Cu5AuZn7 in Imm2 by r²SCAN -> ratio of absorption cross-section to particle volume for a small sphere suspended in water at wavelengths of 400 to 700 nm 11 μm²/μm³, ratio of absorption cross-section to particle volume for a small sphere suspended in water at wavelengths of 700 to 1350 nm 3.1 μm²/μm³
CaLaRu2Ge2 in P4mm by r²SCAN -> ratio of absorption cross-section to particle volume for a small sphere suspended in water at wavelengths of 400 to 700 nm 16 μm²/μm³, ratio of absorption cross-section to particle volume for a small sphere suspended in water at wavelengths of 700 to 1350 nm 4.5 μm²/μm³
NiCu2Zn in P4/mmm by r²SCAN -> ratio of absorption cross-section to particle volume for a small sphere suspended in water at wavelengths of 400 to 700 nm 16 μm²/μm³, ratio of absorption cross-section to particle volume for a small sphere suspended in water at wavelengths of 700 to 1350 nm 4.5 μm²/μm³
IrPt4Zn5 in P4/mmm by r²SCAN -> ratio of absorption cross-section to particle volume for a small sphere suspended in water at wavelengths of 400 to 700 nm 20 μm²/μm³, ratio of absorption cross-section to particle volume for a small sphere suspended in water at wavelengths of 700 to 1350 nm 5.2 μm²/μm³
LiAcSi in P63/mmc by r²SCAN -> ratio of absorption cross-section to particle volume for a small sphere suspended in water at wavelengths of 400 to 700 nm 16 μm²/μm³, ratio of absorption cross-section to particle volume for a small sphere suspended in water at wavelengths of 700 to 1350 nm 4.6 μm²/μm³
HfZr4Ag in P4/mmm by r²SCAN -> ratio of absorption cross-section to particle volume for a small sphere suspended in water at wavelengths of 400 to 700 nm 16 μm²/μm³, ratio of absorption cross-section to particle volume for a small sphere suspended in water at wavelengths of 700 to 1350 nm 4.4 μm²/μm³
Ba2PdGe2 in C2/m by r²SCAN -> ratio of absorption cross-section to particle volume for a small sphere suspended in water at wavelengths of 400 to 700 nm 20 μm²/μm³, ratio of absorption cross-section to particle volume for a small sphere suspended in water at wavelengths of 700 to 1350 nm 7.2 μm²/μm³
Mg2PdAu4 in I4/mmm by r²SCAN -> ratio of absorption cross-section to particle volume for a small sphere suspended in water at wavelengths of 400 to 700 nm 22 μm²/μm³, ratio of absorption cross-section to particle volume for a small sphere suspended in water at wavelengths of 700 to 1350 nm 3.3 μm²/μm³